First-principles data

Q: What does Boltzmann equation in r²SCAN+U give for triclinic Mn$_5$Fe$_4$O$_{12}$ (P-1)?
A: The mean width of the phonons, as a share of their frequency, at 300 K by the Boltzmann equation in r2SCAN+U is 1.93 %.

Q: What does DD-r²SCANH with spin-orbit coupling give for Ba3GeO (Pnma)?
A: The excess of the least direct gap over the band gap by DD-r2SCANH is 0.00 eV.

Q: What does r²SCAN+rVV10 give for the tetragonal AgCuZnSnTe$_4$ (110) surface (I-4)?
A: The surface energy is 0.7 J/m2.

Task: estimate the r²SCAN result for the tetragonal Pd$_8$Te (100) surface (I4/mmm).
Answer: surface energy 1.4 J/m2

Q: What does r²SCAN give for Ni4Al3Ge (R3)?
A: The density is 6.69 g/cm³, the energy above competing phases is 29 meV/atom, the cohesive energy is 4.70 eV/atom and the states at Fermi level is 0.24 per eV per atom.

Task: estimate the r²SCAN+rVV10 result for rhombohedral NaSb$_2$Te$_4$ (R-3m).
Answer: shear modulus 14 GPa and Young's modulus 37 GPa

Q: What does r²SCAN give for monoclinic MgZn$_2$S$_3$ (Cc)?
A: The density is 3.38 g/cm³, the energy above competing phases is 19 meV/atom and the cohesive energy is 3.43 eV/atom.

Q: What does r²SCAN give for Ti2Mo2C3 (C2/m)?
A: The resistivity at 300 K of a square wire 8 nm wide in r2SCAN, with any correction for spin-orbit coupling is 31.8 μΩ cm, the Drude lifetime of the electrons at 300 K in r2SCAN, with any correction for spin-orbit coupling is 13.9 fs, the phonon-limited resistivity at 77 K by Ziman's formula in r2SCAN, with any correction for spin-orbit coupling is 1.79 μΩ cm, the plasma energy in r2SCAN, with any correction for spin-orbit coupling is 4.04 eV, the rise of the phonon-limited resistivity with temperature at 300 K in r2SCAN, with any correction for spin-orbit coupling is 0.448 % per K and the ratio of the highest to the lowest resistivity by direction in r2SCAN, with any correction for spin-orbit coupling is 1.92.

Task: estimate the r²SCAN result for tetragonal CuZn$_2$AlTe$_4$ (I-4).
Answer: volume 28 Å³/atom

Task: estimate the r²SCAN result for triclinic Mn$_3$FeS$_6$ (P1).
Answer: density 3.70 g/cm³, energy above competing phases 176 meV/atom and cohesive energy 3.88 eV/atom

Q: What does r²SCAN+U give for Ti2V2O7 (P-1) (temperature: 300) (remark: without scattering by spins)?
A: The lattice thermal conductivity in its best direction at 300 K by the Boltzmann equation in r2SCAN+U is 11.41 W/(m K), the mean lattice thermal conductivity with one isotope of each element at 300 K by the Boltzmann equation in r2SCAN+U is 10.26 W/(m K), the lattice thermal conductivity along a at 300 K by the Boltzmann equation in r2SCAN+U is 9.90 W/(m K), the lattice thermal conductivity along b at 300 K by the Boltzmann equation in r2SCAN+U is 11.02 W/(m K) and the lattice thermal conductivity along c at 300 K by the Boltzmann equation in r2SCAN+U is 9.98 W/(m K).

Task: estimate the MPB, on r²SCAN+rVV10 with the gap of HSE06 result for MgIn2Te4 (I-4).
Answer: least pitch of two waveguides at 1550 nm 1349 nm